DFT results

* CoRuSc2 (Fm-3m): DFT-r2SCAN cell volume per atom 15.6 Å³/atom
* AgHg2InSe4 (I-42m), (001) in-plane biaxial strain of -3%: DFT-PBEsol cell volume per atom 27.6 Å³/atom
* BrCaI3K2 (Cm): SevenNet-l3i5+D3(BJ) (machine-learned potential) cell volume per atom 37.8 Å³/atom
* AlNbO6Sr2 (I4/m): DFT-r2SCAN (remark: doubtful) cell volume per atom 11.8 Å³/atom